Q: What does ωB97X-D3(BJ) give for the reaction VOCl3 + CH3CH(CH3)OH → VO(CH3CH(CH3)O)Cl2 + HCl in the gas phase?
A: The R_V–Cl (reacting bond in reactant 1) is 2.12 Å, the MBO(V–Cl) for the reacting bond in the first reactant is 1.12, the q(V) (Hirshfeld, reactant 1) is 0.45 e, the r(H-O) for the reacting bond of reactant 2 is 0.96 Å and the Mayer bond order of the second reactant's reacting hydrogen–oxygen bond is 0.98.